Relaxed structures from a DFT study of S on C's site at the 30° Shockley partial in C (Fd-3m)

They can include metastable forms and reference structures, such as a clean host or a free molecule. Learned potentials proposed many of the starting structures, and made any amorphous part.

The defect in the dipole's cell (C575S, charge -2), relaxed in r2SCAN:
576
Lattice="13.4648 -12.3769 0.6472 12.7765 12.3769 -0.4994 0 0 10.0687" pbc="T T T"
C 7.861 4.348 -0.151
C 7.863 5.905 -0.16
C 10.812 3.852 -0.055
C 15.172 3.876 -0.057
C 16.611 4.405 -0.095
C 12.254 5.912 -0.053
C 16.604 5.928 -0.097
C 9.332 6.425 -0.099
C 13.708 6.428 -0.052
C 18.052 6.441 -0.138
C 9.346 7.976 -0.077
C 9.401 1.781 -0.022
C 13.768 1.81 0.001
C 10.846 2.311 -0.018
C 12.264 4.372 -0.047
C 13.717 7.967 -0.035
C 10.819 8.487 -0.034
C 15.168 8.478 -0.046
C 10.858 10.031 0.017
C 15.192 10.015 -0.008
C 12.329 10.547 0.037
C 8.116 -0.292 0.133
C 12.395 -0.257 0.081
C 9.507 0.237 0.076
C 8.142 -1.853 0.204
C 16.888 -1.751 0.189
C 18.397 -4.374 0.334
C 6.736 -3.938 0.306
C 6.735 -2.453 0.3
C 5.279 -4.422 0.368
C 19.892 -3.883 0.42
C 19.946 -2.38 0.488
C 3.85 -1.856 0.466
C 21.417 -1.809 0.631
C 3.884 -0.279 0.56
C 2.504 0.252 0.624
C 2.627 1.816 0.744
C 25.876 -0.262 0.767
C 21.578 -0.234 0.801
C 24.455 0.263 0.801
C 4.128 2.316 0.808
C 20.309 0.431 0.853
C 4.161 3.86 0.871
C 20.239 1.887 1.011
C 21.665 2.384 0.959
C 21.679 3.908 0.99
C 5.645 4.351 0.989
S 18.916 -0.314 1.097
C 8.609 3.837 1.147
C 18.785 4.415 1.095
C 18.78 5.935 1.098
C 7.135 6.419 1.074
C 6.025 -0.436 1.201
C 7.183 1.743 1.159
C 15.939 1.831 1.23
C 8.639 2.292 1.191
C 17.362 2.371 1.17
C 12.999 3.86 1.22
C 17.342 3.896 1.155
C 10.071 4.363 1.184
C 14.444 4.38 1.206
C 10.064 5.909 1.177
C 14.434 5.916 1.2
C 11.526 6.426 1.203
C 15.881 6.432 1.178
C 11.539 7.97 1.224
C 15.887 7.962 1.19
C 13 8.483 1.236
C 14.574 -0.245 1.324
C 11.656 0.253 1.331
C 15.998 0.289 1.285
C 11.591 1.797 1.264
C 13.032 2.319 1.252
C 13.035 10.026 1.28
C 14.492 10.541 1.279
C 11.742 -10.546 1.381
C 13.201 -10.029 1.386
C 13.236 -8.486 1.429
C 14.699 -7.976 1.449
C 13.239 -3.856 1.443
C 13.207 -2.314 1.408
C 10.289 -1.815 1.416
C 14.652 -1.792 1.401
C 10.227 -0.272 1.359
C 7.346 0.202 1.352
C 10.347 -7.961 1.461
C 10.353 -6.428 1.474
C 14.714 -6.432 1.47
C 11.801 -5.912 1.458
C 16.178 -5.924 1.506
C 11.792 -4.374 1.45
C 16.176 -4.38 1.5
C 8.887 -3.882 1.492
C 17.649 -2.351 1.529
C 8.862 -2.345 1.462
C 6.009 -1.907 1.548
C 19.124 -6.466 1.639
C 7.455 -5.935 1.551
C 7.451 -4.415 1.55
C 17.645 -3.878 1.556
C 20.616 -4.415 1.733
C 4.556 -3.911 1.652
C 4.572 -2.389 1.669
C 19.208 -1.985 1.691
C 22.091 -3.885 1.825
C 4.737 0.214 1.795
C 22.13 -2.33 1.888
C 23.616 -1.822 1.94
C 1.783 -0.269 1.864
C 0.365 0.259 1.9
C 23.717 -0.256 2.051
C 22.309 0.268 2.091
C 4.864 1.764 2.063
C 22.358 1.835 2.182
C 6.386 2.243 2.31
C 19.518 2.377 2.333
C 6.386 3.816 2.298
C 19.505 3.898 2.329
C 20.954 4.408 2.276
C 18.1 1.834 2.426
C 7.863 4.343 2.371
C 16.618 4.393 2.426
C 7.864 5.898 2.364
C 16.608 5.923 2.421
C 9.333 6.423 2.423
C 18.055 6.437 2.378
C 9.347 7.975 2.446
C 9.393 1.78 2.498
C 13.774 1.806 2.52
C 10.843 2.308 2.501
C 15.208 2.33 2.491
C 10.81 3.85 2.463
C 15.177 3.869 2.462
C 12.264 4.37 2.471
C 12.255 5.912 2.465
C 13.709 6.428 2.465
C 13.719 7.968 2.482
C 10.819 8.486 2.487
C 15.173 8.48 2.47
C 10.858 10.031 2.539
C 15.205 10.02 2.506
C 13.909 -10.551 2.631
C 12.403 -0.259 2.597
C 16.723 -0.248 2.573
C 9.468 0.239 2.606
C 13.833 0.262 2.573
C 18.104 0.283 2.556
C 12.327 10.547 2.558
C 11.03 -10.025 2.665
C 15.383 -10.036 2.657
C 11.061 -8.483 2.702
C 15.421 -8.494 2.709
C 12.515 -7.97 2.697
C 12.526 -6.429 2.713
C 9.626 -5.923 2.746
C 13.982 -5.916 2.721
C 9.617 -4.389 2.738
C 13.974 -4.374 2.714
C 11.058 -3.866 2.708
C 15.43 -3.861 2.73
C 11.027 -2.325 2.676
C 15.399 -2.317 2.687
C 8.12 -1.835 2.725
C 12.463 -1.803 2.653
C 16.853 -1.802 2.703
C 8.024 -0.301 2.661
C 16.898 -7.993 2.763
C 8.18 -6.445 2.784
C 16.913 -6.445 2.787
C 6.717 -3.897 2.827
C 6.702 -2.353 2.82
C 18.387 -5.943 2.864
C 5.276 -4.416 2.885
C 18.394 -4.396 2.862
C 19.888 -3.901 2.967
C 19.901 -2.358 2.966
C 3.885 -1.855 2.98
C 21.397 -1.797 3.146
C 3.989 -0.299 3.064
C 2.55 0.248 3.123
C 25.868 -0.261 3.289
C 21.511 -0.233 3.343
C 24.447 0.263 3.326
C 2.638 1.811 3.256
C 4.133 2.308 3.321
C 4.164 3.857 3.386
C 21.657 2.37 3.488
C 21.674 3.898 3.51
C 5.646 4.348 3.508
C 20.237 0.398 3.642
C 20.233 1.857 3.578
C 18.786 4.405 3.614
C 18.781 5.929 3.613
C 7.132 6.421 3.596
C 7.161 1.735 3.686
C 8.632 2.285 3.712
C 17.371 2.342 3.699
C 8.605 3.833 3.667
C 13 3.858 3.736
C 17.347 3.881 3.672
C 10.069 4.36 3.702
C 14.445 4.378 3.721
C 10.063 5.908 3.695
C 14.434 5.915 3.716
C 11.526 6.425 3.721
C 15.881 6.431 3.693
C 11.54 7.969 3.741
C 15.885 7.96 3.707
C 18.953 -0.224 3.805
C 11.659 0.252 3.839
C 15.991 0.264 3.82
C 11.592 1.796 3.779
C 15.943 1.814 3.752
C 13.033 2.317 3.767
C 13.002 8.483 3.753
C 13.038 10.026 3.794
C 14.495 10.542 3.792
C 11.738 -10.546 3.9
C 13.198 -10.028 3.904
C 13.234 -8.486 3.946
C 13.202 -2.318 3.925
C 10.29 -1.816 3.927
C 14.644 -1.8 3.919
C 10.233 -0.271 3.866
C 14.568 -0.254 3.85
C 7.27 0.2 3.936
C 10.343 -7.966 3.98
C 14.698 -7.975 3.967
C 10.351 -6.431 3.992
C 14.712 -6.431 3.987
C 11.799 -5.915 3.976
C 16.177 -5.922 4.024
C 11.789 -4.376 3.968
C 16.172 -4.374 4.016
C 8.887 -3.884 4.002
C 13.235 -3.86 3.96
C 8.863 -2.346 3.973
C 17.612 -2.307 4.016
C 7.455 -5.939 4.058
C 7.45 -4.418 4.055
C 17.639 -3.86 4.066
C 19.082 -1.774 4.066
C 19.123 -6.468 4.159
C 20.607 -4.402 4.249
C 4.552 -3.914 4.173
C 4.562 -2.396 4.204
C 5.983 -1.903 4.157
C 22.084 -3.877 4.343
C 22.112 -2.318 4.401
C 1.794 -0.269 4.37
C 4.658 0.221 4.378
C 0.375 0.26 4.406
C 23.609 -1.817 4.457
C 5.97 -0.432 4.523
C 23.713 -0.254 4.579
C 22.286 0.278 4.629
C 4.843 1.774 4.592
C 22.356 1.841 4.706
C 6.379 2.255 4.831
C 6.383 3.82 4.817
C 20.953 4.415 4.796
C 19.516 2.387 4.868
C 19.505 3.91 4.857
C 7.861 4.347 4.889
C 16.615 4.393 4.938
C 7.861 5.906 4.88
C 16.606 5.923 4.933
C 9.331 6.426 4.938
C 18.053 6.437 4.891
C 18.17 0.284 5.039
C 9.401 1.78 5.012
C 13.769 1.805 5.035
C 18.104 1.839 4.953
C 10.846 2.309 5.016
C 15.204 2.328 5.006
C 10.812 3.851 4.979
C 15.175 3.869 4.975
C 12.264 4.371 4.987
C 12.255 5.912 4.981
C 13.708 6.428 4.98
C 9.344 7.98 4.96
C 13.718 7.967 4.998
C 10.819 8.487 5.002
C 15.168 8.479 4.986
C 15.193 10.015 5.025
C 13.914 -10.55 5.144
C 12.394 -0.26 5.114
C 16.745 -0.24 5.093
C 9.507 0.236 5.109
C 13.823 0.259 5.091
C 10.858 10.031 5.052
C 12.332 10.548 5.072
C 11.031 -10.024 5.185
C 15.387 -10.036 5.171
C 11.061 -8.482 5.22
C 15.423 -8.493 5.225
C 12.515 -7.969 5.214
C 12.526 -6.428 5.231
C 13.982 -5.915 5.239
C 13.973 -4.372 5.231
C 11.056 -3.865 5.225
C 15.427 -3.857 5.248
C 11.024 -2.325 5.193
C 15.392 -2.313 5.205
C 8.142 -1.854 5.237
C 12.458 -1.804 5.17
C 16.84 -1.788 5.215
C 8.116 -0.293 5.167
C 16.899 -7.991 5.279
C 8.179 -6.437 5.301
C 16.913 -6.439 5.302
C 9.625 -5.919 5.263
C 9.615 -4.386 5.255
C 6.736 -3.94 5.338
C 6.735 -2.454 5.333
C 18.385 -5.931 5.377
C 5.279 -4.425 5.398
C 18.384 -4.366 5.367
C 19.86 -3.84 5.448
C 19.853 -2.256 5.428
C 3.851 -1.855 5.499
C 3.885 -0.279 5.593
C 21.376 -1.769 5.656
C 2.506 0.253 5.657
C 25.885 -0.262 5.802
C 24.468 0.264 5.836
C 2.628 1.817 5.778
C 4.129 2.317 5.843
C 21.512 -0.212 5.896
C 4.161 3.863 5.906
C 21.664 2.387 6.01
C 21.679 3.912 6.029
C 5.645 4.356 6.024
C 20.221 1.918 6.122
C 18.779 4.433 6.127
C 18.776 5.945 6.129
C 7.124 6.442 6.101
C 6.026 -0.436 6.234
C 7.183 1.742 6.193
C 8.639 2.291 6.226
C 17.36 2.363 6.206
C 8.608 3.836 6.181
C 17.339 3.899 6.181
C 10.071 4.363 6.218
C 14.442 4.382 6.236
C 10.064 5.91 6.21
C 14.433 5.918 6.23
C 11.527 6.426 6.236
C 15.879 6.437 6.206
C 15.886 7.965 6.22
C 18.883 -0.19 6.326
C 15.986 0.275 6.327
C 11.589 1.797 6.297
C 15.935 1.825 6.264
C 13.029 2.319 6.283
C 12.997 3.86 6.252
C 11.54 7.97 6.257
C 13.002 8.483 6.269
C 13.038 10.025 6.313
C 14.494 10.541 6.313
C 11.748 -10.543 6.415
C 13.205 -10.027 6.419
C 13.2 -2.316 6.442
C 14.64 -1.795 6.435
C 10.225 -0.272 6.392
C 14.564 -0.249 6.36
C 7.346 0.202 6.386
C 11.653 0.253 6.363
C 20.214 0.447 6.444
C 13.238 -8.484 6.463
C 10.347 -7.959 6.497
C 14.701 -7.973 6.484
C 10.353 -6.427 6.509
C 14.714 -6.428 6.505
C 11.8 -5.912 6.493
C 16.179 -5.917 6.541
C 11.79 -4.374 6.485
C 16.172 -4.367 6.533
C 8.887 -3.881 6.525
C 13.236 -3.857 6.478
C 8.862 -2.344 6.495
C 17.6 -2.291 6.531
C 10.288 -1.815 6.45
C 7.454 -5.93 6.584
C 7.451 -4.413 6.583
C 17.635 -3.844 6.582
C 6.009 -1.907 6.581
C 19.055 -1.736 6.569
C 19.12 -6.454 6.672
C 4.555 -3.909 6.683
C 4.572 -2.388 6.702
C 20.596 -4.361 6.752
C 4.738 0.214 6.829
C 22.08 -3.867 6.852
C 22.106 -2.318 6.911
C 1.788 -0.268 6.897
C 0.374 0.26 6.933
C 23.613 -1.819 6.965
C 23.741 -0.255 7.076
C 22.35 0.274 7.134
C 4.864 1.765 7.097
C 22.383 1.855 7.219
C 6.386 2.245 7.343
C 6.386 3.819 7.33
C 20.957 4.431 7.311
C 19.499 2.469 7.366
C 19.496 3.955 7.366
C 7.861 4.348 7.4
C 16.607 4.416 7.448
C 7.86 5.91 7.389
C 16.602 5.937 7.447
C 18.051 6.451 7.409
C 18.101 0.326 7.517
C 9.393 1.78 7.532
C 13.766 1.811 7.55
C 18.077 1.889 7.452
C 10.842 2.308 7.534
C 15.196 2.341 7.518
C 10.81 3.851 7.496
C 15.17 3.88 7.489
C 12.263 4.371 7.504
C 12.255 5.913 7.498
C 9.331 6.427 7.451
C 13.709 6.43 7.497
C 9.344 7.98 7.472
C 13.72 7.969 7.515
C 10.818 8.487 7.517
C 15.173 8.481 7.503
C 15.205 10.02 7.54
C 12.397 -0.257 7.63
C 16.711 -0.219 7.6
C 9.467 0.239 7.64
C 13.821 0.264 7.605
C 10.857 10.03 7.566
C 12.329 10.547 7.588
C 13.915 -10.549 7.664
C 11.045 -10.016 7.699
C 15.386 -10.033 7.691
C 11.068 -8.475 7.736
C 15.424 -8.49 7.744
C 12.52 -7.965 7.731
C 12.529 -6.424 7.748
C 13.976 -4.368 7.749
C 11.059 -3.863 7.743
C 11.027 -2.324 7.711
C 15.391 -2.304 7.723
C 12.461 -1.802 7.688
C 16.833 -1.771 7.733
C 8.024 -0.301 7.695
C 16.9 -7.987 7.797
C 8.183 -6.431 7.818
C 16.914 -6.433 7.82
C 9.628 -5.915 7.78
C 13.985 -5.911 7.756
C 9.619 -4.385 7.772
C 15.43 -3.85 7.767
C 8.12 -1.834 7.759
C 18.386 -5.922 7.893
C 5.275 -4.409 7.918
C 18.387 -4.353 7.885
C 6.716 -3.893 7.861
C 6.702 -2.35 7.854
C 19.858 -3.821 7.968
C 19.855 -2.233 7.965
C 3.886 -1.855 8.015
C 3.99 -0.299 8.099
C 21.39 -1.772 8.169
C 2.552 0.248 8.158
C 20.249 0.459 8.223
C 25.88 -0.261 8.319
C 2.64 1.812 8.29
C 21.574 -0.217 8.356
C 24.469 0.264 8.351
C 4.134 2.31 8.355
C 4.164 3.86 8.419
C 20.243 1.93 8.549
C 21.675 2.399 8.509
C 21.685 3.92 8.541
C 5.646 4.354 8.537
C 18.777 4.445 8.643
C 18.777 5.952 8.647
C 7.129 6.433 8.611
C 18.909 -0.118 8.728
C 7.16 1.736 8.72
C 8.632 2.286 8.744
C 17.341 2.422 8.7
C 8.604 3.835 8.698
C 17.329 3.928 8.687
C 10.069 4.362 8.734
C 10.063 5.91 8.726
C 14.432 5.918 8.749
C 15.878 6.435 8.727
C 15.884 7.962 8.742
C 15.967 0.297 8.833
C 11.591 1.798 8.813
C 15.925 1.848 8.772
C 13.03 2.32 8.801
C 12.998 3.861 8.77
C 14.442 4.383 8.755
C 11.526 6.426 8.753
C 11.539 7.97 8.773
C 13.001 8.483 8.786
C 13.037 10.026 8.828
C 14.495 10.541 8.827
C 11.75 -10.542 8.933
C 13.205 -10.025 8.938
C 10.233 -0.27 8.901
C 14.557 -0.24 8.875
C 11.657 0.254 8.873
C 13.239 -8.482 8.981
C 10.351 -7.954 9.013
C 14.702 -7.971 9.001
C 10.356 -6.423 9.026
C 14.716 -6.425 9.022
C 11.803 -5.91 9.011
C 11.792 -4.372 9.003
C 8.888 -3.879 9.037
C 13.24 -3.854 8.997
C 8.864 -2.343 9.007
C 13.205 -2.312 8.962
C 17.617 -2.263 9.049
C 10.291 -1.814 8.962
C 14.648 -1.787 8.955
C 7.27 0.201 8.971
C 7.456 -5.927 9.092
C 16.183 -5.912 9.059
C 7.452 -4.411 9.09
C 16.181 -4.358 9.052
C 17.649 -3.831 9.102
C 19.043 -1.669 9.098
C 19.123 -6.458 9.185
C 4.551 -3.912 9.208
C 4.562 -2.395 9.24
C 5.983 -1.903 9.193
C 20.608 -4.385 9.263
C 22.085 -3.876 9.366
C 22.117 -2.327 9.429
C 1.795 -0.269 9.405
C 4.658 0.221 9.413
C 0.375 0.259 9.441
C 23.612 -1.821 9.48
C 5.97 -0.432 9.559
C 23.725 -0.254 9.585
C 22.317 0.274 9.632
C 4.843 1.774 9.626
C 22.366 1.847 9.73
C 6.383 3.822 9.848
C 20.959 4.428 9.825
C 18.089 0.503 9.896
C 18.072 1.951 9.923
C 6.378 2.256 9.863
C 19.519 2.426 9.857
C 19.51 3.933 9.869
C 15.2 2.34 10.039
C 16.726 -0.174 10.075
C 13.824 0.265 10.125
C 13.915 -10.55 10.179
C 11.037 -10.021 10.214
C 15.387 -10.036 10.206
C 12.518 -7.966 10.249
C 11.026 -2.323 10.228
C 15.414 -2.294 10.246
C 12.461 -1.801 10.206
C 11.065 -8.478 10.253
C 15.424 -8.493 10.259
C 16.9 -7.991 10.312
C 8.182 -6.429 10.335
C 12.53 -6.425 10.265
C 16.915 -6.44 10.336
C 9.628 -5.914 10.297
C 13.986 -5.911 10.274
C 9.617 -4.383 10.29
C 13.98 -4.365 10.266
C 11.058 -3.862 10.26
C 15.441 -3.846 10.285
C 18.389 -5.933 10.409
